Simulation summary

## Zn3S2Te (Imm2), (100) surface, 9.9 Å film
MS1 results
remark: doubtful: it includes the strain energy of another functional's geometry
surface formation energy: 0.3 J/m^2

## Hg2SnSiAs4 (I-4), (100) surface, 12.0 Å film
MACE-MPA-0+D3(BJ) (machine-learned potential) results
surface formation energy: 0.6 J/m^2

## MgZn2-type YRu₂, (101̄0) slab, 4.5 Å film
r2SCAN results
surface formation energy: 1.9 J/m^2

## InGa4PAs4 (Imm2), (010) surface, 6.0 Å film
r2SCAN results
surface formation energy: 0.7 J/m^2